DFT results

Calculations on the O atom (of those within 4 Å) whose 1s level changes most at an O vacancy (charge +2) in amorphous indium-zinc oxide (1:3 In:Zn) with HSE06 ΔSCF on r2SCAN geometries (remark: not checked against measurements; a learned potential made the glass; without the cell's charged background, about 0.2 eV higher per unit of positive charge; some sites include a lasting rearrangement of the glass) yield an average O 1s chemical shift from the mean oxygen binding energy in the defect-free film (16 sites) of 0.24 eV, a lowest O 1s core-level shift among 16 sites, relative to the mean O 1s binding energy of the defect-free film of -0.62 eV, a ΔBE(O 1s) relative to the O mean in the defect-free film (max of 16 sites) of 0.92 eV, a chemical shift of the O 1s binding energy with respect to its average in the defect-free film, averaged over the 4 O atoms bound to 2 In and 2 Zn of 0.24 eV, a chemical shift of the O 1s binding energy with respect to its average in the defect-free film, averaged over the 6 O atoms bound to 1 In and 3 Zn of 0.35 eV and an average O 1s binding energy shift of the 3 O atoms coordinated by 4 Zn, with respect to the O average in the defect-free film of 0.33 eV.

With r2SCAN ΔSCF on HSE06 geometries, we obtain for an O atom (bonded to 1 Al at 1.78 Å and 3 Hf at 2.02 to 2.76 Å; 2.2 Å from the defect's centre; 0.5 Å into the amorphous HfO2 from the interface) at an O vacancy (charge 0; 1.7 Å into the amorphous HfO2 from the interface) in a stack of amorphous Al$_{2}$O$_{3}$ with an amorphous HfO$_{2}$ overlayer (remark: atoms' shifts narrowly missed their lab check; one small model of the interface) an O 1s core-level shift with respect to the mean binding energy in the interior of a-HfO$_{2}$ without the defect of 0.60 eV.

With r2SCAN ΔSCF on HSE06 geometries, we obtain for the mean line of the regular O atoms inside the amorphous HfO2 in a stack of amorphous In$_{2}$O$_{3}$ with an amorphous HfO$_{2}$ overlayer (remark: one small model of the interface; includes this model's interface dipole) an O 1s binding energy shift relative to the average inside the amorphous In$_{2}$O$_{3}$ of 0.19 eV.

Calculations on an O atom (neighbours Zn at 2.06 Å (which has 4 O), In at 2.13 Å (5 O), In at 2.13 Å (5 O), In at 2.19 Å (6 O)) in amorphous In-Ga-Zn-O (In:Ga:Zn = 2:2:1) (no defects, quench #5) with LAK ΔSCF on r2SCAN geometries (remark: not checked against measurements; a learned potential made the glass) yield an O 1s BE shift vs. mean O BE of the defect-free film of 0.30 eV.